Simulation summary

formula	space group	theory	remark	result
O5 Sc2 V1(110)	Cmc2<sub>1</sub>	r2SCAN+rVV10	-	surface energy 0.99 J/m2
Hf1 O6 Ti2	C2/m	HSE06 hybrid DFT	-	calculated least direct gap 4.89 eV
Cu2 Hg1 S1 Se3 Sn1	Cm	r2SCANh	-	calculated band gap 0.35 eV
Na2Zn3O2Se2	C2/c	HSE06 hybrid DFT	-	calculated band gap 2.55 eV
Hf1 O4 Pb2	I4/mmm	r2SCAN meta-GGA	-	density 9.41 g/cm³; energy above competing phases 114 meV/atom; cohesive energy 5.57 eV/atom
O8 Sc1 Tl1 W2	C2/c	r2SCAN meta-GGA	-	formation energy -2.52 eV/atom
Pr2 S2 Se1	Pnma	HSE06+D3	4f levels left out	calculated least direct gap 1.06 eV; calculated band gap with spin-orbit coupling 1.02 eV
As1 S3 Sc3(110)	P4<sub>1</sub>	r2SCAN meta-GGA	-	surface energy 0.58 J/m2
Al2 Ir3 Li2 Os3 Sn3 Ta5(11-2)	C2	r2SCAN meta-GGA	may be polar	surface energy 2.31 J/m2
Al3 H1 O5	P1	DD-r2SCANH	-	calculated band gap 9.37 eV
Hf2AuC	Cmcm	r2SCAN meta-GGA	-	density 14.65 g/cm³; energy above competing phases 5 meV/atom; cohesive energy 6.78 eV/atom; states at Fermi level 0.50 per eV per atom
Ga2 Mg4 N1	I4<sub>1</sub>/amd	r2SCAN meta-GGA	-	formation energy -0.44 eV/atom
As2 Cd1 O6	P-31m	QSGW with the vertex	-	band gap by QSGW with the vertex 5.63 eV; least direct gap by QSGW with the vertex 6.14 eV
Cr9 Te16	P-3m1	r2SCAN+rVV10	-	formation energy -0.41 eV/atom
He1 Ni4 P12	Im-3	r2SCAN meta-GGA	-	magnetic moment 0.00 μB/atom
Li1 Mg1 Rh1 Si1	F-43m	r2SCAN meta-GGA	-	bulk modulus 114 GPa